First-principles data

Compound	Space group	Method	Remark	Result	experiment
CaCdCl$_6$Li$_2$	R3	HSE	-	calculated direct band gap 5.79 eV; calculated SOC-corrected band gap 5.71 eV	-
Al$_2$H$_4$O$_9$Si$_2$	Cc	HSE	-	calculated direct band gap 7.23 eV; calculated SOC-corrected band gap 7.13 eV	-
F$_8$LiPbW	I$\bar{4}$	r2SCAN+U	-	calculated direct band gap 3.19 eV; calculated SOC-corrected band gap 2.77 eV	-
PrCrO4Cl	C2/m	HSE	4f levels left out	calculated direct band gap 3.10 eV	-
AgCrO$_8$S$_2$	C2/m	HSE	-	calculated direct band gap 4.19 eV	-
CaMgO$_6$Pu	P$\bar{3}$1c	HSE	-	calculated direct band gap 2.26 eV; calculated SOC-corrected band gap 1.85 eV; calculated lowest direct energy gap with spin–orbit effects 1.85 eV	-
CrN$_6$Na$_3$Np$_2$	C2/m	HSE	-	calculated direct band gap 1.84 eV	-
α-O$_5$TiY$_2$	-	GW (G0W0 from r2SCAN)	-	calculated direct band gap 5.96 eV; QP weight at the VBM 0.76; Z$_{CBM}$ 0.75; calculated SOC-corrected band gap 5.78 eV; calculated lowest direct energy gap with spin–orbit effects 5.96 eV	-
Li2HgZrF8	I-4	HSE	-	calculated direct band gap 6.34 eV; calculated SOC-corrected band gap 5.93 eV; calculated lowest direct energy gap with spin–orbit effects 6.12 eV	-
Cu$_4$P$_{10}$Sn	R3m	HSE	-	calculated direct band gap 1.50 eV; calculated SOC-corrected band gap 1.04 eV; calculated lowest direct energy gap with spin–orbit effects 1.49 eV	-
Cl$_{11}$PW$_4$	P1	HSE	-	calculated direct band gap 1.33 eV	-
CsYbGaS3	Cmcm	HSE	-	calculated direct band gap 0.76 eV	-
KHC$_4$O$_4$F$_2$	Pbcm	r2SCAN+rVV10	-	calculated direct band gap 3.37 eV	-
LaN$_3$Pu	P$\bar{1}$	HSE	-	calculated direct band gap 1.68 eV	-
CrN$_3$Sr$_2$	P$\bar{1}$	GW (G0W0 from r2SCAN)	-	calculated direct band gap 1.73 eV; QP weight at the VBM 0.71; Z$_{CBM}$ 0.74; calculated SOC-corrected band gap 1.67 eV; calculated lowest direct energy gap with spin–orbit effects 1.73 eV	-
Cd$_2$Cl$_6$Mg	C2/m	HSE	-	calculated direct band gap 5.33 eV; calculated SOC-corrected band gap 5.20 eV	-
C14H15N3S	P-1	HSE	-	calculated direct band gap 3.62 eV; calculated SOC-corrected band gap 3.55 eV	-
Ba4PtRe2O12	C2/m	HSE	-	calculated direct band gap 2.11 eV; calculated SOC-corrected band gap 1.66 eV; calculated lowest direct energy gap with spin–orbit effects 1.90 eV	-
As$_6$Cu$_7$O$_{24}$Pb$_2$	P$\bar{1}$	HSE	-	calculated direct band gap 3.44 eV; calculated SOC-corrected band gap 3.34 eV	-
Br$_6$CeNa$_3$	R3	r2SCAN+U	-	calculated direct band gap 2.15 eV	-
CaCl$_6$InK	P$\bar{3}$1c	HSE	-	calculated direct band gap 5.40 eV; calculated SOC-corrected band gap 5.36 eV	-
HgP	R$\bar{3}$m	HSE	-	calculated direct band gap 0.87 eV; calculated SOC-corrected band gap 0.06 eV; calculated lowest direct energy gap with spin–orbit effects 0.78 eV	-
Se$_3$Sn$_4$Te	Pm	HSE	-	calculated direct band gap 1.20 eV; calculated SOC-corrected band gap 0.76 eV; calculated lowest direct energy gap with spin–orbit effects 1.11 eV	-
IIrS	Pmmn	HSE	-	calculated direct band gap 1.07 eV; calculated SOC-corrected band gap 1.01 eV; calculated lowest direct energy gap with spin–orbit effects 1.14 eV	-
C$_6$H$_{11}$Cl$_{13}$N$_2$Zn$_6$	C2	HSE	-	calculated direct band gap 5.22 eV; calculated SOC-corrected band gap 5.22 eV	-
SrBi2Ta2O9	Aea2	HSE	-	calculated direct band gap 3.83 eV; calculated SOC-corrected band gap 3.72 eV; calculated lowest direct energy gap with spin–orbit effects 3.83 eV	SrBi2Ta2O9 (Cmc21): band gap 3.94 eV (photoconductivity)
BiRhS	P213	HSE	-	calculated direct band gap 1.31 eV; calculated SOC-corrected band gap 0.75 eV; calculated lowest direct energy gap with spin–orbit effects 1.11 eV	-
Ca$_2$Fe$_3$O$_8$	P$\bar{1}$	r2SCAN+U	-	calculated direct band gap 1.21 eV	-
Ag$_2$Br$_3$Cs	Cmcm	HSE	-	calculated direct band gap 3.31 eV; calculated SOC-corrected band gap 3.24 eV	-
C$_9$H$_{14}$Cl$_6$N$_2$O$_4$	P2$_1$	HSE	-	calculated direct band gap 5.66 eV; calculated SOC-corrected band gap 5.65 eV	-
Ba3Sr2CaO6	C2/m	HSE	-	calculated direct band gap 3.95 eV; calculated SOC-corrected band gap 3.92 eV	-
O$_5$UW	P222$_1$	HSE	-	calculated direct band gap 1.08 eV	-